DFT results

DFT (r2SCAN) run on VAg₂CuTe₄ [P4̄2m] (remark: doubtful: the cell and its end members may not have kept one structure) finished: ΔH_mix relative to Cu₃VTe₄ (P4̄3m) and Ag₃VTe₄ (P4̄3m) = -5.788 meV/atom